1. Fm-3m Al(111) on I-42d CuAlS2(101): r²SCAN+rVV10 d_min (film–substrate) 2.38 Å, interface dipole barrier -0.509 eV
2. Hf3V3BeGe2 (P-62m), partner: sapphire(0001): r²SCAN work of adhesion on sapphire(0001) (r2SCAN) 1.38 J/m^2, W_ad/W_coh on α-Al2O3(0001) (r2SCAN) 0.29, interface energy γ_int on (0001) sapphire from r²SCAN 2.86 J/m^2